Calculated properties

According to DFT-HSE06, a rhodium atom occupying a germanium lattice site (RhGe) in rutile GeO2 (charge 0, spin 1/2, about D2h symmetry, nucleus: Ge with 6 O at 1.86 to 1.91 Å, 3.45 Å from the atom with the most spin, mean of 4 alike) (remark: the isotropic part lacks core polarization) has a ⁷³Ge A-tensor principal component with the smallest absolute value of 1.68 MHz, a ⁷³Ge principal hyperfine coupling constant of intermediate magnitude of 1.74 MHz and a principal component of A(⁷³Ge) with the largest absolute value of 1.77 MHz.
At the DFT-HSE06 level, the antimony–vacancy pair (E center) (SbGe–VGe) in diamond-cubic Ge (at the measured lattice, charge -2, spin 1/2, about Cs symmetry, nucleus: Ge with 4 Ge at 2.45 to 2.46 Å, 4.28 Å from the atom with the most spin, mean of 2 alike) (remark: probably depends on the cell's size; the isotropic part lacks core polarization) shows a ⁷³Ge A-tensor principal component with the smallest absolute value of -2.29 MHz, a ⁷³Ge principal hyperfine coupling constant of intermediate magnitude of -2.38 MHz and a principal component of A(⁷³Ge) with the largest absolute value of -5.80 MHz.